DFT results

AgCoO2 [P63/mmc, No. 194], temperature: 300 K | r2SCAN+U | lattice heat conductivity 80 W/m-K | lattice thermal conductivity κ_pure of isotopically pure material 82 W/m-K | phonon thermal conductivity for a grain size of 100 nm 42 W/m-K | phonon thermal diffusivity 29 mm²/s | constant-volume heat capacity 2.78 MJ/(m³ K) | anharmonic phonon linewidth as a percentage of phonon frequency (weighted by heat capacity) 0.40
In4AsP3 [P-43m, No. 215] | r2SCAN+rVV10 and r2SCAN | average LO phonon energy 39 meV
orthorhombic ZnCl2 | r2SCAN+rVV10 | F_vib(50 K) 31 meV atom⁻¹ | F_vib(100 K) 26 meV atom⁻¹ | F_vib(200 K) 4 meV atom⁻¹ | F_vib(298 K) -29 meV atom⁻¹ | F_vib(600 K) -171 meV atom⁻¹ | F_vib(1000 K) -419 meV atom⁻¹
Na3BaSr2Sb3 [Amm2, No. 38] | r2SCAN+rVV10 (remark: without LO-TO splitting) | highest-frequency Γ mode without LO–TO splitting 195 cm^-1
Ba2Sb [I4/mmm] | PBEsol + spin-orbit coupling | superconducting Tc for a Coulomb pseudopotential of 0.10 3.2 K | superconducting Tc for a Coulomb pseudopotential of 0.16 1.9 K
Ag3SbTe3 [R-3, No. 148] | r2SCAN+rVV10 | mean on-site force constant Φii of Ag 46 N/m | mean on-site force constant Φii of Sb 59 N/m | mean on-site force constant Φii of Te 76 N/m
KP4N7 [Pnma, No. 62] | r2SCAN meta-GGA | wavenumber of the most intense infrared band 1185 cm^-1 | maximum IR mode intensity 3673 km/mol | sum of IR intensities 17266 km/mol | maximum polar-mode LO frequency ωLO 1360 cm^-1
La2HfO5 [Pnma] | r2SCAN meta-GGA | ion-clamped dielectric constant 4.16 | ε0 − ε∞ 19.0 | refractive index (RI) 2.04 | birefringence 0.018 | below-gap reflectance 0.117 | electronic polarizability 15.2 Å³ per formula unit
Cs2MgH4 [I4/mmm] | r2SCAN meta-GGA | pressure coefficient of the highest-frequency mode 41.4 cm-1/GPa | mode Grüneisen parameter γ of the highest optical phonon 0.66 | lowest Grüneisen parameter among modes from 50 cm-1 upward 0.21 | bulk modulus B 17 GPa
Al11O15N [P1, No. 1] | r2SCAN meta-GGA | one-dimensional r.m.s. amplitude of vibration of aluminum atoms at 298 K 0.056 Å | one-dimensional r.m.s. amplitude of vibration of oxygen atoms at 298 K 0.061 Å | one-dimensional r.m.s. amplitude of vibration of nitrogen atoms at 298 K 0.057 Å
anticotunnite Cs2Se | r2SCAN+rVV10 and r2SCAN | wavenumber of the most intense infrared band 97 cm^-1 | maximum IR mode intensity 73.2 km/mol | sum of IR intensities 258 km/mol | maximum polar-mode LO frequency ωLO 141 cm^-1
YAsO3 [R3m, No. 160] | r2SCAN meta-GGA | powder SHG coefficient 2.07 pm/V | largest nonlinear optical coefficient d with fundamental and second harmonic polarised in the same direction 2.70 pm/V | Miller's delta 0.187 pm/V